Simulation summary

When a neutral native N interstitial in Zr4TiN5 (I4/m, no. 87) (30-site supercell) is calculated with r2SCAN, the near-Fermi-level density of states (DOS, window half-width ≈ 0.4 eV) is 0.333 states/eV per atom.
We ran MS-PBEl on In6NSb3As2 (Cm, no. 8) and found that its near-Fermi-level density of states (DOS, window half-width ≈ 0.4 eV) is 0.124 states/eV per atom.